Task: estimate the vdW-DF-cx result for Rb substituting for Ba in BaLa2O4 in Fd-3m (1 in 4) (remark: doubtful: the moment doesn't fit the electron count, so bands are partly filled on this k-mesh).
Answer: net spin magnetic moment per cell 0.668 Bohr magnetons and maximum spin magnetic moment on a single atom 0.073 Bohr magnetons

Q: What does r²SCAN give for As substituting for O (next to 5 Li and 1 Nb) in Li3NbO4 in I-43m (1 in 16)?
A: The net spin magnetic moment per cell is 1 Bohr magnetons and the maximum spin magnetic moment on a single atom is 0.439 Bohr magnetons.

Q: What does rVV10 give for As substituting for S in SiSSe in C2/m (25% As)?
A: The net spin magnetic moment per cell is 1 Bohr magnetons and the maximum spin magnetic moment on a single atom is 0.344 Bohr magnetons.

Q: What does vdW-DF2 give for a neutral Cd-on-Te antisite in Cd7Se5Te2 in I-4m2 (28-atom cell) (remark: doubtful: the moment doesn't fit the electron count, so bands are partly filled on this k-mesh)?
A: The net spin magnetic moment per cell is 0.532 Bohr magnetons and the maximum spin magnetic moment on a single atom is 0.039 Bohr magnetons.

Task: estimate the r2SCAN+D3(BJ) result for a silicon substitutional on magnesium (SiMg) in ilmenite magnesium titanium trioxide (1 in 8).
Answer: net spin magnetic moment per cell 2 Bohr magnetons and maximum spin magnetic moment on a single atom 0.262 Bohr magnetons

Q: What does N12 give for a neutral selenium vacancy (VSe) (next to 4 Mg) in BaMg2MnSe4 in P2_1/m, #11 (32-atom cell)?
A: The net spin magnetic moment per cell is 0.004 Bohr magnetons and the maximum spin magnetic moment on a single atom is 3.790 Bohr magnetons.

Q: What does r2SCAN+rVV10 give for a neutral cesium vacancy (VCs) in Cs2NiCl5 in I4mm, #107 (32-atom cell)?
A: The net spin magnetic moment per cell is 3.004 Bohr magnetons and the maximum spin magnetic moment on a single atom is 0.792 Bohr magnetons.

Task: estimate the optB88-vdW result for Sn substituting for As in Na3AlAs2 in Ibam (1 in 16).
Answer: net spin magnetic moment per cell 1.001 Bohr magnetons and maximum spin magnetic moment on a single atom 0.243 Bohr magnetons

Q: What does LDA give for a neutral native neptunium interstitial (Np_i) in neptunium diarsenide (NpAs2) in P4/nmm, #129 (24-atom cell) (remark: doubtful)?
A: The net spin magnetic moment per cell is 23.04 Bohr magnetons.

Task: estimate the r2SCAN+D3(BJ) result for Ir substituting for Si in akimotoite (MgSiO3) in R-3 (1 in 14).
Answer: net spin magnetic moment per cell 1 Bohr magnetons and maximum spin magnetic moment on a single atom 0.534 Bohr magnetons

Q: What does MVS give for a neutral antimony vacancy (VSb) in Sr2LaSbO6 in P2_1/c, #14 (40-atom cell)?
A: The net spin magnetic moment per cell is 5.012 Bohr magnetons and the maximum spin magnetic moment on a single atom is 0.652 Bohr magnetons.

Task: estimate the BLYP+SOC result for Li substituting for Sn in 4H-SnS2 in P63mc (1 in 8).
Answer: net spin magnetic moment per cell 2.963 Bohr magnetons, maximum spin magnetic moment on a single atom 0.284 Bohr magnetons and maximum absolute local orbital moment 0.006 Bohr magnetons

Q: What does r²SCAN give for a cobalt substitutional on lead (CoPb) in pyrite-type plumbic oxide (1 in 8) (remark: doubtful)?
A: The net spin magnetic moment per cell is 1.031 Bohr magnetons and the maximum spin magnetic moment on a single atom is 0.805 Bohr magnetons.

Q: What does r²SCAN give for a neutral lanthanum vacancy (VLa) in Ba2LaNbO6 in I4/m, #87 (40-atom cell)?
A: The net spin magnetic moment per cell is 3 Bohr magnetons and the maximum spin magnetic moment on a single atom is 0.481 Bohr magnetons.

Task: estimate the SCAN+rVV10 result for a carbon substitutional on sulfur (CS) in germanium disulphide (GeS2) in P4_2/nmc, #137 (1 in 16).
Answer: net spin magnetic moment per cell 2 Bohr magnetons and maximum spin magnetic moment on a single atom 0.868 Bohr magnetons

Q: What does LDA give for a sulfur substitutional on oxygen (SO) (site 1 of 2) in MgMn2SnO6 in R3, #146 (1 in 24)?
A: The net spin magnetic moment per cell is 32 Bohr magnetons and the maximum spin magnetic moment on a single atom is 4.637 Bohr magnetons.

Q: What does optB88-vdW+U give for a chromium substitutional on scandium (CrSc) in MgScInS4 in Imma, #74 (1 in 4)?
A: The net spin magnetic moment per cell is 2.999 Bohr magnetons and the maximum spin magnetic moment on a single atom is 3.206 Bohr magnetons.

Q: What does GGA-PBEsol give for an antimony substitutional on bismuth (SbBi) in double perovskite Bi2MnNiO6 in P2_1/c, #14 (1 in 8)?
A: The net spin magnetic moment per cell is 20 Bohr magnetons and the maximum spin magnetic moment on a single atom is 2.611 Bohr magnetons.

Q: What does r²SCAN give for a neutral mercury-on-sodium antisite (HgNa) in Na2HgBr4 in Cmmm, #65 (28-atom cell)?
A: The net spin magnetic moment per cell is 1 Bohr magnetons and the maximum spin magnetic moment on a single atom is 0.454 Bohr magnetons.

Task: estimate the r²SCAN result for a neutral Sr vacancy in SrZrGeO5 in C2/c (32-atom cell).
Answer: net spin magnetic moment per cell 2 Bohr magnetons and maximum spin magnetic moment on a single atom 0.539 Bohr magnetons

Task: estimate the HSE result for a neutral rubidium-on-lanthanum antisite (RbLa) in Rb2LaBiSe4 in P2/m, #10 (32-atom cell) (remark: doubtful).
Answer: net spin magnetic moment per cell 2 Bohr magnetons

Q: What does rVV10 give for V substituting for Hf in HfSnPt2Se8 in P2/m (1 in 4) (remark: doubtful: the moment doesn't fit the electron count, so bands are partly filled on this k-mesh)?
A: The net spin magnetic moment per cell is 1.464 Bohr magnetons and the maximum spin magnetic moment on a single atom is 1.556 Bohr magnetons.

Task: estimate the WC result for Ag substituting for Hg in SrHgO2 in R-3m (1 in 7).
Answer: net spin magnetic moment per cell 1 Bohr magnetons and maximum spin magnetic moment on a single atom 0.303 Bohr magnetons

Q: What does AM05 give for N substituting for O (site 4 of 6) in Al4GeSiO10 in Amm2 (1 in 30)?
A: The net spin magnetic moment per cell is 1 Bohr magnetons and the maximum spin magnetic moment on a single atom is 0.552 Bohr magnetons.